Ti₂LaCsO₆ (space group P4/mmm, #123) | HSE | calculated direct band gap: 3.89 eV
Ti₃O₃N₂ (space group C2/c, #15) | HSE | calculated direct band gap: 2.38 eV | mass density: 4.31 g/cm³ | energy relative to competing phases: 110 meV atom⁻¹